Formula, Symmetry, System, Functional, Remark, Result
Cl4 Rb3 Tl1, I4/mmm, -, rev-vdW-DF2, -, Debye temperature from elastic wave velocities 157.9 K
Ag1 Cl6 Lu1 Rb2, Fm-3m, -, DFT (r2SCAN), -, min. optical phonon freq. at Γ (imag. as negative) -46.19 cm⁻¹
SrHfV2O8, C2/m, "+1.5% uniaxial strain along [001], other dimensions held", DFT (PBEsol), -, min. optical phonon freq. at Γ (imag. as negative) 39.99 cm⁻¹; mean high-frequency relative permittivity 3.845; orientationally averaged refractive index in the long-wavelength limit 1.961
Al2 Co2 Si1, P-3m1, +2% uniaxial strain along [0001], hybrid DFT (HSE06), -, min. optical phonon freq. at Γ (imag. as negative) 236.4 cm⁻¹
Ge1 S1 Se5 Sn2, P3m1, -, PET-MAD-S 1.6+D3(BJ) (machine-learned potential), -, bulk modulus 38 GPa
Al7 As1 N2 P4, R3m, -, DFT (PBEsol), -, min. optical phonon freq. at Γ (imag. as negative) 48.33 cm⁻¹
Ge2 Pt2 S1 Te1, P21, -, PBEsol0, -, volume 18.3 A^3/atom
Al3 Rh2 Ti1, Pm, -, DFT (PBEsol), -, bulk modulus 152 GPa
Sb2 Sn1 Ti6, P-62m, -, DFT (PBEsol), -, formation energy -0.43 eV atom⁻¹
C2 Ca1 La4 Sn2 Sr1, I4/mmm, -, PET-OMAD-S (machine-learned potential), doubtful: the cell and its end members may not have kept one structure, enthalpy of mixing ΔH_mix from the P4/mmm end members CaLa2CSn and SrLa2CSn 0.584 meV per atom
Li1 Rb1 Sb1 Tl1, R3m, -, r2SCAN-L, -, electron effective mass 0.31 m_e
Be4SO3, Amm2, -2% biaxial strain in the (001) plane, DFT (LDA), -, theoretical lowest direct band-gap energy E_dir 2.685 eV
Cd2HfZn3, P4/mmm, -, r2SCAN+SOC, -, electronic DOS in a window of about ±0.2 eV centered on the Fermi energy 0.287 states/eV per atom
Cu2 Mn1 Se4 Zr1, Fmm2, -, optPBE-vdW, -, formation energy -0.59 eV atom⁻¹
As1 B5 N2 P2, I-4m2, at 7.5 GPa, DFT (PBEsol), -, volume 9.2 A^3/atom
As1 Na2 O4 Y1, P2/m, -, DFT (PBEsol), -, electron effective mass 0.45 m_e